crystal	space group	case	method	surface energy γ [J m⁻²]
ordered Sn0.75Ge0.25Te	R3m	(10-14) facet	r²SCAN+rVV10	0.39